First-principles data

| Compound | Symmetry | System | Functional | Remark | Defect formation energy [eV] |
|---|---|---|---|---|---|
| GaCu3Sr4 | Pmm2 | neutral vacant Sr site (next to 7 Cu and 6 Sr), 32-atom cell, chemical potentials of the pure elements | r2SCAN+SOC | doubtful: it includes the strain energy of another functional's geometry | 1.57 |
| IrLaSr | P3m1 | neutral vacant Ir site, 27-atom cell, chemical potentials of the pure elements | r2SCAN+SOC | doubtful: it includes the strain energy of another functional's geometry | 0.67 |
| Nb9Ta2 | C2/m | neutral vacant Nb site (site 3 of 5), Nb-rich case, periodic cell with 33 atoms | r2SCAN | - | 3.01 |
| SnCoAc2O6 | C2/m | neutral vacant Ac site, 30-atom cell, chemical potentials of the pure elements | HSE06 | not the ground state; doubtful: it includes the strain energy of another functional's geometry | 9.84 |
| Al3Cu2Sr | Cmcm | neutral vacant Sr site, 24-atom cell, chemical potentials of the pure elements | PBEsol | - | 2.41 |
| PtRb2As2 | C2/c | neutral Pt self-interstitial, 30-atom cell, chemical potentials of the pure elements | r2SCAN | - | 0.86 |
| W3TaS4Se4 | Pmm2 | neutral vacant Se site (next to 3 W), 24-atom cell, chemical potentials of the pure elements | r2SCAN+D3(BJ) | - | 3.49 |
| CuIrMo6 | Pm-3 | neutral antisite Mo on the Ir sublattice, 32-atom cell, chemical potentials of the pure elements | optB86b-vdW | doubtful: it includes the strain energy of another functional's geometry | 0.93 |